DFT results

With hybrid DFT (HSE06), we obtain for TiP₄ (C2/c) a calculated E_gap of 0.00 eV.
Calculations on a two-dimensional crystal of InSbGeTe₄ with DFT-PBEsol (remark: doubtful) yield an E_vac − E_VBM of 4.75 eV.
With DFT-PBEsol, we obtain for Ti₄Ru₂Fe₄Ir₂ZnGa₃ (Fmm2) a mean interatomic distance between zinc and its 8 nearest neighbouring atoms of 2.570 angstrom.
With hybrid DFT (HSE06), we obtain for the (100) surface plane of orthorhombic bismuth manganite (d_slab = 11.2 Å) (remark: doubtful: it includes the strain energy of another functional's geometry) an E_surf of 0.18 J/m2.
With DFT-PBEsol, we obtain for a zirconium atom occupying a gadolinium lattice site (Zr_Gd) in cubic GdNiSb (on 1 of 8 sublattice sites) (remark: doubtful: the k-mesh, or the interpolation on it, may be too coarse) a net spin magnetization integrated over the cell of 48.89 Bohr magnetons.
Calculations on a two-dimensional crystal of RhSbS₃ (P2₁/m) (1L) with mTASK yield an E_vac − E_VBM of 4.92 eV.
Calculations on the (110) surface plane of TaRu₃Al₂ (P4/mmm) (d_slab = 6.5 Å) with DFT (r2SCAN) (remark: doubtful) yield an electronic DOS in a window of about ±0.2 eV centered on the Fermi energy of 0.868 states/eV per atom.
Calculations on neutral antisite titanium on the niobium sublattice (Ti_Nb) in Hf₂NbTi₂C₅ (R-3m) (40-site supercell, all Δμ = 0 relative to the elemental phases) with DFT (r2SCAN) yield a ΔEf of -0.56 eV.
Calculations on Ti₃Nb₂Ru₅ (P2/m) with DFT-PBEsol yield a bulk modulus B0 of 243 GPa.
With DFT (LDA), we obtain for neutral antisite nickel on the magnesium sublattice (Ni_Mg) in MgNiSi (P4/nmm) (48-atom supercell) an electronic DOS in a window of about ±0.4 eV centered on the Fermi energy of 0.533 states/eV per atom.
With optB88-vdW, we obtain for an arsenic atom occupying a sulfur lattice site (As_S) (site 1 of 3) in monoclinic gallium sesquisulfide (on 1 of 24 sublattice sites) (remark: doubtful: it includes the strain energy of another functional's geometry) a substitutional energy of 2.24 eV.
Calculations on Cr substituting for Al (6-fold site) in δ-Pd2Al3 (P-3m1) (1 in 27) with vdW-DF-cx yield an electronic DOS in a window of about ±0.4 eV centered on the Fermi energy of 0.296 states/eV per atom, a spin polarization near the Fermi level of 15.40 %, a net spin magnetization integrated over the cell of 4.012 Bohr magnetons and a maximum site-projected spin moment of 3.489 Bohr magnetons.